Calculated properties

Compound, System, Theory, Remark, Result
a-InGaZnO4 model prepared by cooling at 3 K/ps, "Zn atom (bonded to 4 O; 2.90 Å from the defect) at interstitial H (charge +1; as a hydroxyl; nearest metals Zn at 2.4 Å, In at 2.7 Å, Zn at 2.9 Å, Ga at 3.0 Å and Zn at 3.0 Å)", r2SCAN, such values missed their lab check; a learned potential made the glass; includes a lasting rearrangement of the glass, quadrupole coupling C_Q of ⁶⁷Zn 15.6 MHz; field-gradient asymmetry η 0.79
amorphous oxide with a metal composition of In:Ga:Zn = 2:1:1, "Zn atom (bonded to 4 O; 3.57 Å from the defect) at an O vacancy holding one H (charge +1; as H on metal; the missing O was bonded to 1 In and 2 Ga; nearest metals In at 1.9 Å, Ga at 2.4 Å, Ga at 2.7 Å, Zn at 3.2 Å and Zn at 3.3 Å)", LAK on r2SCAN geometries, "such values missed their lab check; a learned potential made the glass; the sign means little, as η is near 1", quadrupole coupling C_Q of ⁶⁷Zn -21.2 MHz
amorphous gallium zinc oxide with an atomic Ga:Zn ratio of 1:1, "Zn atom (bonded to 4 O; 3.23 Å from the defect) at an O vacancy holding one H (charge -1; as H on metal; the missing O was bonded to 2 Ga and 1 Zn; nearest metals Ga at 1.9 Å, Zn at 1.9 Å, Ga at 2.4 Å, Zn at 3.2 Å and Ga at 3.3 Å)", HSE06 on r2SCAN geometries, "such values missed their lab check; a learned potential made the glass; metals trap two of the electrons, and in HSE06 such forms are almost never as stable as charge +1", quadrupole coupling C_Q of ⁶⁷Zn 27.8 MHz
amorphous In-Zn oxide (In:Zn = 1:5), "Zn atom (bonded to 4 O; 2.57 Å from the defect) at interstitial H (charge -1; as a hydroxyl; nearest metals In at 2.3 Å, Zn at 2.4 Å, Zn at 2.5 Å, Zn at 2.5 Å and Zn at 2.6 Å)", LAK on r2SCAN geometries, "such values missed their lab check; a learned potential made the glass; metals trap two of the electrons, and in HSE06 such forms are almost never as stable as charge +1", quadrupole coupling C_Q of ⁶⁷Zn -20.9 MHz
amorphous oxide with a metal composition of In:Ga:Zn = 2:1:3, "Zn atom (bonded to 4 O; 3.66 Å from the defect) at an O vacancy holding one H (charge -1; as H on metal; the missing O was bonded to 1 In, 2 Ga and 1 Zn; nearest metals Ga at 1.3 Å, In at 1.7 Å, Zn at 2.7 Å, Ga at 3.1 Å and Zn at 3.3 Å)", HSE06 on r2SCAN geometries, "such values missed their lab check; a learned potential made the glass; metals trap two of the electrons, and in HSE06 such forms are almost never as stable as charge +1", quadrupole coupling C_Q of ⁶⁷Zn 27.1 MHz
amorphous oxide with a metal composition of In:Ga:Zn = 1:1:2, "Zn atom (bonded to 3 O and 1 H; to 4 O without the defect; 1.94 Å from the defect) at an O vacancy holding one H (charge -1; as H on metal; the missing O was bonded to 2 In and 2 Zn; nearest metals Zn at 1.6 Å, In at 1.9 Å, Zn at 2.3 Å, In at 2.8 Å and Zn at 3.5 Å)", LAK on r2SCAN geometries, "such values missed their lab check; a learned potential made the glass; metals trap two of the electrons, and in HSE06 such forms are almost never as stable as charge +1", quadrupole coupling C_Q of ⁶⁷Zn 33.4 MHz
amorphous indium zinc oxide with an atomic In:Zn ratio of 1:3, "Zn atom (bonded to 4 O; 3.51 Å from the defect) at an O vacancy holding one H (charge +1; as H on metal; the missing O was bonded to 1 In and 3 Zn; nearest metals Zn at 1.9 Å, In at 2.1 Å, Zn at 2.3 Å, Zn at 2.8 Å and Zn at 3.2 Å)", r2SCAN, such values missed their lab check; a learned potential made the glass, quadrupole coupling C_Q of ⁶⁷Zn 17.7 MHz; field-gradient asymmetry η 0.57
amorphous In-Ga-Zn oxide (In:Ga:Zn = 5:1:6), "Zn atom (bonded to 3 O; 3.23 Å from the defect) at an O vacancy (charge 0; the missing O was bonded to 1 In, 1 Ga and 1 Zn; nearest metals Ga at 1.5 Å, Zn at 1.7 Å, In at 2.4 Å, Zn at 3.2 Å and In at 3.7 Å)", HSE06 on r2SCAN geometries, such values missed their lab check; a learned potential made the glass, quadrupole coupling C_Q of ⁶⁷Zn 52.1 MHz